Within DFT-HSE06, magnesium metavanadate (space group C2/m) (ε<sub>biax</sub> = -1.6% in the (010) plane) is found to have a calculated band gap E<sub>g</sub> of 4.32 eV.

Sn<sub>5</sub>GeSi<sub>3</sub>C (space group Cm) (ε<sub>biax</sub> = -4.5% in the (001) plane) was studied in DFT-HSE06, where its calculated band gap E<sub>g</sub> equals 0.00 eV.